{"compound": "BiMgO3", "space_group": "R-3, #148", "method": "HSE", "lattice parameter a [angstrom]": 5.554, "unit-cell edge length c [angstrom]": 14.96, "calculated density [g/cm3]": 7.013, "nearest-neighbor distance averaged over all atoms [angstrom]": 2.072, "min. internuclear distance [angstrom]": 2.034}